{"compound": "Ag2 As4 Sr3 Zn2", "space_group": "P-3m1", "method": "HSE06 hybrid DFT", "remark": "doubtful: it includes the strain energy of another functional's geometry", "ΔEf [eV per atom]": -0.83}
{"compound": "Bi3InSe6", "space_group": "R-3m", "system": "R-3m order with 0% unlike pairs", "method": "MACE-MPA-0 (machine-learned potential)", "remark": "doubtful: it includes the strain energy of another functional's geometry", "ΔEf [eV per atom]": -0.42}
{"compound": "Ag1 Cl6 Cu1", "space_group": "R-3", "method": "DFT-LDA", "remark": "doubtful: it relaxed to a cell whose proportions differ from the given one's by over 8%", "ΔEf [eV per atom]": -0.41}
{"compound": "Ag1 Au2 Ga2 Ni3", "space_group": "Amm2", "method": "DFT (PBEsol)", "ΔEf [eV per atom]": -0.09}